Computed values

compound & case & method & remark & result \\
\hline
a-SiO$_{2}$ (4.1 OH/nm²) & reaction O-H* + AlMe2(OiPr) → O-AlMe2* + iPrOH (AlMe2(OiPr) = isopropoxodimethylaluminium) at a full inhibitor layer of acetic acid (bound by AcOH + OH* → C2H3O2* + H2O; 3.4 per nm²), less one molecule per cell,, 1.45 nm² cell, gas at 10 Pa & transition-state theory on ωB97M-V//r2SCAN+rVV10 & not checked against measurements; one patch of a glass that a learned potential made; the slab has a lower form; with estimated vibrations & Arrhenius activation energy of the reaction from the adsorbed state at 250 °C 0.46 eV; decadic logarithm of the rate coefficient in s⁻¹ for reaction out of the adsorbed state at 250 °C 8.6; log10(k_−1/s⁻¹) for the reverse step at 250 °C 3.6; Arrhenius-form activation energy for release of the gaseous product from the surface at 250 °C 0.99 eV; log10 k in s⁻¹ for the product desorption step at 250 °C 7.4; base-10 logarithm of the reactive sticking coefficient, 250 °C 0.0 \\
bare W(110) & reaction Hf(NMe2)4 → C8H23HfN4* + H* (by C-H scission; Hf(NMe2)4 = tetrakis(dimethylamido)hafnium) at a full inhibitor layer of 1,2-ethanedithiol (bound by ethanedithiol → C2H4* + 2 S* + H2; 2.0 per nm²), less one molecule per cell,, 1.48 nm² cell, gas at 10 Pa & transition-state theory on rev-vdW-DF2//r2SCAN+rVV10 & not checked against measurements; with estimated vibrations & Arrhenius activation energy of the reaction from the adsorbed state at 250 °C 0.29 eV; decadic logarithm of the rate coefficient in s⁻¹ for reaction out of the adsorbed state at 250 °C 10.3; log10(k_−1/s⁻¹) for the reverse step at 250 °C 9.6; base-10 logarithm of the reactive sticking coefficient, 250 °C -0.9 \\
bare Ru(0001) slab & reaction Ru(EtCp)(dmpd) → C14H19Ru* + H* (by C-H scission; Ru(EtCp)(dmpd) = (2,4-dimethylpentadienyl)(ethylcyclopentadienyl)ruthenium) at a full inhibitor layer of acetylacetone (enol) (bound by Hacac → C5H7O2* + ½ H2; 2.5 per nm²), 1.57 nm² cell, gas at 10 Pa & transition-state theory on r2SCAN+rVV10 & not checked against measurements; the inhibitors move aside, over an unknown barrier; with estimated vibrations & Arrhenius activation energy of the reaction from the adsorbed state at 250 °C 1.48 eV; log10(A / s⁻¹) for the reaction from the adsorbed state at 250 °C 14.0; decadic logarithm of the rate coefficient in s⁻¹ for reaction out of the adsorbed state at 250 °C -0.3; log10(k_−1/s⁻¹) for the reverse step at 250 °C 9.4; base-10 logarithm of the reactive sticking coefficient, 250 °C -10.8 \\
a-HfO$_{2}$ (6.7 OH/nm²) & reaction O-H* + Hf(MeCp)2Me2 → O-Hf(MeCp)2Me* + CH4 (Hf(MeCp)2Me2 = dimethylbis(methylcyclopentadienyl)hafnium) at a full inhibitor layer of bis(dimethylamino)dimethylsilane (bound by SiMe2(NMe2)2 + H* → SiC4H12N* + C2H7N; 1.7 per nm²), 1.19 nm² cell, gas at 10 Pa & transition-state theory on optB88-vdW//r2SCAN+rVV10 & not checked against measurements; crowded by its periodic images; one patch of a glass that a learned potential made; with estimated vibrations & Arrhenius activation energy of the reaction from the adsorbed state at 250 °C 1.73 eV; decadic logarithm of the rate coefficient in s⁻¹ for reaction out of the adsorbed state at 250 °C -5.4 \\
amorphous Si3N4 with 4.3 NH2 and 4.3 NH per nm² & reaction N-H* + WCl5 → N-WCl4* + HCl at a full inhibitor layer of acetylacetone (enol) (bound by Hacac + NH2* → C5H7O2* + NH3; 3.4 per nm²), less one molecule per cell,, 1.16 nm² cell, gas at 10 Pa & transition-state theory on r2SCAN+rVV10 & not checked against measurements; from a constrained structure, not a true saddle; its edge-sharing tetrahedra may be unusually reactive; one patch of a glass that a learned potential made; the slab has a lower form; the true top may be higher; with estimated vibrations & Arrhenius activation energy of the reaction from the adsorbed state at 400 °C 2.06 eV; log10(A / s⁻¹) for the reaction from the adsorbed state at 400 °C 13.2; decadic logarithm of the rate coefficient in s⁻¹ for reaction out of the adsorbed state at 400 °C -2.2; base-10 logarithm of the reactive sticking coefficient, 400 °C -8.4 \\
clean TiN(100) surface & reaction Ru(dmbd)(CO)3 → Ru(dmbd)(CO)2* + CO* (Ru(dmbd)(CO)3 = tricarbonyl(2,3-dimethylbutadiene)ruthenium) at a full inhibitor layer of 3-hexyne (bound by hexyne → C6H9* + ½ H2; 2.8 per nm²), 1.78 nm² cell, gas at 10 Pa & transition-state theory on r2SCAN+rVV10 & not checked against measurements; an unconfirmed saddle; its electronic state is in doubt; with estimated vibrations & Arrhenius activation energy of the reaction from the adsorbed state at 250 °C 2.18 eV; log10(A / s⁻¹) for the reaction from the adsorbed state at 250 °C 13.1; decadic logarithm of the rate coefficient in s⁻¹ for reaction out of the adsorbed state at 250 °C -7.9; log10(k_−1/s⁻¹) for the reverse step at 250 °C 5.3; lg(r$_{f}$ / s⁻¹) per site, reverse reaction excluded, T = 250 °C -17.1 \\
amorphous Al2O3 with 7.2 OH per nm² & reaction [C6H5N]H* + Mo(NtBu)2(NMe2)2 → [C6H5N]Mo(NtBu)2(NMe2)* + HNMe2 (Mo(NtBu)2(NMe2)2 = bis(tert-butylimido)bis(dimethylamido)molybdenum) at a full inhibitor layer of aniline (bound by aniline + OH* → C6H6N* + H2O; 4.5 per nm²), less one molecule per cell,, 1.11 nm² cell, gas at 10 Pa & transition-state theory on ωB97M-V//r2SCAN+rVV10 & not checked against measurements; crowded by its periodic images; one patch of a glass that a learned potential made; the slab has a lower form; with estimated vibrations & Arrhenius activation energy of the reaction from the adsorbed state at 250 °C 2.40 eV; decadic logarithm of the rate coefficient in s⁻¹ for reaction out of the adsorbed state at 250 °C -12.9 \\
hydroxylated m-ZrO$_{2}$($\bar{1}$11) with 4.5 bridging OH/nm² & reaction [C4H9S]* + Ru(tmm)(CO)3 → [C4H9S]Ru(tmm)(CO)2* + CO (Ru(tmm)(CO)3 = tricarbonyl(trimethylenemethane)ruthenium) at a full inhibitor layer of butanethiol (bound by BuSH + OH* → C4H9S* + H2O; 3.0 per nm²), 1.33 nm² cell, gas at 10 Pa & transition-state theory on ωB97M-V//r2SCAN+rVV10 & not checked against measurements; an unconfirmed saddle; with estimated vibrations & Arrhenius activation energy of the reaction from the adsorbed state at 250 °C 1.81 eV; decadic logarithm of the rate coefficient in s⁻¹ for reaction out of the adsorbed state at 250 °C -4.5; log10(k_−1/s⁻¹) for the reverse step at 250 °C 3.8; base-10 logarithm of the reactive sticking coefficient, 250 °C -13.4 \\
bare Cu(111) slab & reaction CHO2* + H2 → HCOOH + H* at a full inhibitor layer of HCOOH (bound by HCOOH → CHO2* + ½ H2; 6.7 per nm²), 1.48 nm² cell, gas at 10 Pa & transition-state theory on rev-vdW-DF2//r2SCAN+rVV10 & r2SCAN+rVV10 missed its lab check on layers' densities and losses & Arrhenius activation energy of the reaction from the adsorbed state at 250 °C 0.51 eV; decadic logarithm of the rate coefficient in s⁻¹ for reaction out of the adsorbed state at 250 °C 6.7; log10(k_−1/s⁻¹) for the reverse step at 250 °C 4.7; Arrhenius-form activation energy for release of the gaseous product from the surface at 250 °C 0.81 eV; log10 k in s⁻¹ for the product desorption step at 250 °C 9.3; base-10 logarithm of the reactive sticking coefficient, 250 °C -6.6 \\
amorphous TiO2 with 4.1 OH per nm² & reaction O-H* + MoO2Cl2 → O-MoO2Cl* + HCl at a full inhibitor layer of aniline (bound by aniline + OH* → C6H6N* + H2O; 2.7 per nm²), 1.46 nm² cell, gas at 10 Pa & transition-state theory on optB88-vdW//r2SCAN+rVV10 & not checked against measurements; one patch of a glass that a learned potential made; with estimated vibrations & Arrhenius activation energy of the reaction from the adsorbed state at 400 °C 0.48 eV; decadic logarithm of the rate coefficient in s⁻¹ for reaction out of the adsorbed state at 400 °C 9.7; log10(k_−1/s⁻¹) for the reverse step at 400 °C 12.1; Arrhenius-form activation energy for release of the gaseous product from the surface at 400 °C 0.48 eV; log10 k in s⁻¹ for the product desorption step at 400 °C 11.4; base-10 logarithm of the reactive sticking coefficient, 400 °C 0.0 \\